Simulation summary

Mg<sub>2</sub>C<sub>3</sub> (space group No. 58), (100)-oriented surface, 10.5 Å film / DFT (r2SCAN) / E<sub>vac</sub> − E<sub>VBM</sub>: 4.8 eV
TiRh5Ga4 (space group P4/mmm), (110) surface, 8.3 Å film / PET-OMAD-S (machine-learned potential) / E<sub>surf</sub>: 1.5 J m⁻²
ordered BiInTe<sub>1.5</sub>S<sub>1.5</sub> (space group No. 6) / r2SCAN+D3(BJ) / heat of formation: -0.4 eV/atom
CrBaP<sub>2</sub>O<sub>7</sub> (space group No. 2), neutral vacancy on the O sublattice (site 6 of 7), 44-atom cell, from the pure elements / hybrid DFT (HSE06) / E<sub>f</sub>: 4.8 eV
Ni<sub>3</sub>Rb<sub>2</sub>S<sub>4</sub> (space group No. 69) / evGW0@PBEsol / calculated largest eigenvalue gap in the neighborhood of the Fermi level: 1.878 eV / calculated electronic gap between occupied and empty levels: 1.878 eV
ScLaGeO<sub>5</sub> (space group No. 15), Ba-on-La substitution, 1 in 4 / DFT (PBEsol) / energy of substitution: 3.7 eV
CuSnBiSe3 (space group P21/m), (001) surface, 8.8 Å film / hybrid DFT (HSE06) / average nearest-neighbor distance ⟨d<sub>NN</sub>⟩: 2.616 Å / slab thickness between the outermost nuclei: 6.566 Å / minimum distance between any two atoms: 2.491 Å
Sc4ZrNi5 (space group P4/mmm), (101) surface, 9.2 Å film / hybrid DFT (HSE06) / calculated band-gap energy: 0.0 eV
CoBaF<sub>6</sub> (space group No. 166) / MS0 / DOS within ~0.2 eV of E<sub>F</sub>: 0.750 states/eV per atom / spin polarization ratio near the Fermi energy: 11.20 % / largest single-site spin moment (m<sub>max</sub>): 3.128 μ_B
GaNaAs (space group No. 12), neutral vacancy on the Na sublattice, 36-atom cell / hybrid DFT (HSE06) (remark: doubtful: the k-mesh, or the interpolation on it, may be too coarse) / M<sub>tot</sub> per cell: 1 μ_B / largest single-site spin moment (m<sub>max</sub>): 0.045 μ_B
SnRu<sub>2</sub>Mg<sub>2</sub>, (100) thin film, about 10 Å thick (on the ordered crystal's own axes), with Zn for the outermost Mg / DFT (PBEsol) / magnetization M: 0.1 μB/atom
Al<sub>3</sub>Ga<sub>5</sub>N<sub>7</sub>P (space group No. 156) / SevenNet-0 (machine-learned potential) / Hill shear modulus: 68.90 GPa / polycrystalline Young's modulus (Hill): 180.1 GPa / C<sub>11</sub>: 249.2 GPa / C<sub>12</sub>: 107.0 GPa / C<sub>13</sub>: 98.45 GPa / C<sub>33</sub>: 296.5 GPa
Ag3Cu7 (space group Pmmm), (110) surface, 4.0 Å film / hybrid DFT (HSE06) (remark: doubtful: it includes the strain energy of another functional's geometry) / E<sub>surf</sub>: 1.1 J m⁻²
Ag2CdSiSeTe3 (space group Cm) / DFT (PBEsol) / K<sub>0</sub>: 48 GPa
Ti<sub>5</sub>Te<sub>4</sub> (space group No. 87), Gd-on-Ti substitution (12-fold site), 1 in 15 / MACE-MPA-0 (machine-learned potential) / energy of substitution: 0.9 eV
Ga<sub>2</sub>AuZr (space group No. 123), neutral vacancy on the Au sublattice, 32-atom cell / r2SCAN+SOC / DOS within ~0.4 eV of E<sub>F</sub>: 0.394 states/eV per atom
AlMn (space group No. 221), Ge-on-Mn substitution, 1 in 16 / PBEsol+DMFT / largest long-lived d-shell local moment in the paramagnetic state: 2.567 μ_B / largest instantaneous d-shell magnetic moment: 2.939 μ_B
InRh<sub>2</sub>Zr<sub>2</sub> (space group No. 127), (100)-oriented surface, 7.5 Å film / optB88-vdW / calculated band-gap energy: 0.0 eV
Pd<sub>2</sub>Nb<sub>3</sub> (space group No. 139), (101)-oriented surface, 8.3 Å film / DFT (r2SCAN) / average nearest-neighbor distance ⟨d<sub>NN</sub>⟩: 2.711 Å / slab thickness between the outermost nuclei: 7.710 Å / minimum distance between any two atoms: 2.599 Å
Ti<sub>2</sub>HfN<sub>2</sub> (space group No. 71), (100)-oriented surface, 6.2 Å film / r2SCAN+D3(BJ)-ATM+SOC / DOS within ~0.2 eV of E<sub>F</sub>: 0.626 states/eV per atom
Ba2Ag2AsSb (space group P-6m2), (11-20) surface, 7.0 Å film / r2SCAN+D3(BJ)-ATM / calculated lowest direct band-gap energy E<sub>dir</sub>: 0.273 eV
Ni<sub>7</sub>Fe<sub>5</sub>Mn<sub>2</sub> (space group No. 123), Ag-on-Ni substitution (site 2 of 4), 14.3% Ag / DFT (r2SCAN) / DOS within ~0.4 eV of E<sub>F</sub>: 0.585 states/eV per atom / spin polarization ratio near the Fermi energy: -42.09 % / largest single-site spin moment (m<sub>max</sub>): 3.481 μ_B
BaAg2Ge2, (100) film, about 9 Å thick, with Au for the outermost Ag / DFT (PBEsol) (remark: doubtful) / DOS within ~0.2 eV of E<sub>F</sub>: 0.540 states/eV per atom
chalcopyrite ZnSnAs2 (space group I-42d), Ca substituting for Zn, 1 in 8 / PET-MAD-S 1.6 (machine-learned potential) / energy of substitution: -0.5 eV